At the HSE06 level, a Sc–Y defect pair ($\mathrm{Sc_{Hf}}$–$\mathrm{Y_{Hf}}$) in monoclinic hafnium(IV) oxide (#14) (charge -1, spin 1/2, about C1 symmetry, nucleus: Hf with 7 O at 2.03 to 2.22 Å, 2.22 Å from the atom with the most spin) (remark: this charge is never the stable one; the isotropic part lacks core polarization) shows a Hf-177 isotropic HFCC of -14.7 MHz and a ¹⁷⁷Hf anisotropic hyperfine parameter b (A∥ = a + 2b) of -0.67 MHz.